Task: estimate the PBEsol result for Nb3Re (P4/mmm).
Answer: E<sub>form</sub> -0.18 eV per atom

Q: What does r2SCAN give for TlCd<sub>3</sub>K<sub>2</sub> (R-3m)?
A: The V/N is 30.3 Å3/atom.

Q: What does r²SCAN+rVV10 give for CaLi<sub>2</sub>TeI<sub>2</sub> (R3m)?
A: The V/N is 31.7 Å3/atom.

Q: What does r²SCAN+D3 give for BiSrO<sub>2</sub>Cl (Cmcm)?
A: The E<sub>form</sub> is -2.29 eV per atom.